crystal, system, theory, remark, result
alpha-gallium nitride, "Mn–Si defect pair (Mn_Ga–Si_Ga), charge +1, Cs symmetry, local vibrational mode: the 3rd highest of 8", HSE06 at r2SCAN's lattice, may lie within the host's longitudinal optical band, harmonic frequency 779 1/cm
elementary step CH3OH* → CH3* + OH* on Mo(321) at an F precoverage of 10.8 nm⁻², periodic surface cell of 1.11 square nanometres, r2SCAN+rVV10//rev-vdW-DF2, the same calculation in rev-vdW-DF2 missed its lab check on clean surfaces' barriers; a structure isn't fully relaxed, "transition-state energy relative to the adsorbed reactant 0.90 eV; reverse reaction barrier with respect to separately adsorbed products 2.05 eV; apparent activation energy relative to the gas-phase reactant 0.16 eV; change in apparent activation energy relative to the clean surface, both measured from the gas phase 0.59 eV"
"amorphous multicomponent oxide with In, Ga and Zn cations in a mole ratio of 1:3:2", "In atom (bonded to 4 O; to 5 O without the defect; 2.35 Å from the defect) at an O vacancy holding one H (charge +1; as H on metal; the missing O was bonded to 2 In, 1 Ga and 1 Zn; nearest metals In at 2.0 Å, Zn at 2.1 Å, In at 2.4 Å, Ga at 3.0 Å and Ga at 3.3 Å)", HSE06 on r2SCAN geometries, "such values missed their lab check, which had only other elements; a learned potential made the glass", ¹¹⁵In quadrupolar coupling constant C_Q 268 MHz
an extra F atom in amorphous Ru37Ta37N26, "mean over cells, most stable site half filled in equilibrium with ideal F2 gas", PBEsol on rescaled r2SCAN geometries, "not checked against measurements; a most stable site has a host atom moved to another place, and a lower one may have been missed; a learned potential made the glass", gas pressure at 25 °C as log₁₀(p/bar) -94.8; gas pressure at 100 °C as log₁₀(p/bar) -74.0; gas pressure at 400 °C as log₁₀(p/bar) -37.3